RPBE//rev-vdW-DF2 run on elementary step Ru(PF2)2(PF3)2* + * → Ru(PF2)(PF3)2* + PF2* on Ru(0001) (remark: this method puts whole depositions too far uphill) finished: reaction energy E_rxn, non-interacting separate adsorbates = -0.10 eV